Calculations on a substitutional W impurity at the Mo site (W_Mo) (site 2 of 2) in Cu3Mo2O9 [P-1] (substituted fraction x = 1/4) with HSE06 yield a lattice parameter a of 7.375 angstrom, a lattice parameter b of 8.071 angstrom, a length of lattice vector c of 8.251 angstrom, an average bond length at the dopant site (4 nearest neighbors) of 1.769 angstrom and a ΔV/V (per-atom volumes) of 0.310 %.